## trigonal Nb2CSe2 (P-3m1, trigonal)
TASK results
near-Fermi-level density of states (DOS, window half-width ≈ 0.4 eV): 0.239 states/eV per atom

## beta-WB (Cmcm), P substituting for B, 12.5% P
HSE06 results
near-Fermi-level density of states (DOS, window half-width ≈ 0.4 eV): 0.290 states/eV per atom

## cubic Ca6YSe8 (Fm-3m, cubic), neutral point defect H_i, 30-atom supercell
rev-vdW-DF2 results
near-Fermi-level density of states (DOS, window half-width ≈ 0.4 eV): 0.281 states/eV per atom

## Fe6Co2PdNi3 (P2/m)
MGGAC results
near-Fermi-level density of states (DOS, window half-width ≈ 0.4 eV): 0.721 states/eV per atom
spin polarisation in the vicinity of the Fermi level: -63.05 %
maximum atom-resolved spin moment: 2.979 Bohr magnetons

## trigonal Hf3SSe3Te2 (P3m1, trigonal), point defect Cl_S, 1 out of 4
HSE06+D3(BJ) results
near-Fermi-level density of states (DOS, window half-width ≈ 0.4 eV): 0.200 states/eV per atom

## Zr2Cu2GeSiSb2 (P-4m2), neutral Si vacancy, 32-atom cell
PBEsol results
near-Fermi-level density of states (DOS, window half-width ≈ 0.4 eV): 0.258 states/eV per atom

## Mg4Pd3 (R-3), neutral Mg vacancy (next to 2 Mg and 6 Pd), 28-atom cell
v2-sregTM results
near-Fermi-level density of states (DOS, window half-width ≈ 0.4 eV): 0.402 states/eV per atom

## tetragonal Fe5GaAl2 (I4/mmm, tetragonal)
r²SCAN results
remark: doubtful: it relaxed to a cell whose proportions differ from the given one's by over 8%
near-Fermi-level density of states (DOS, window half-width ≈ 0.4 eV): 0.662 states/eV per atom
spin polarisation in the vicinity of the Fermi level: -43.51 %
maximum atom-resolved spin moment: 2.713 Bohr magnetons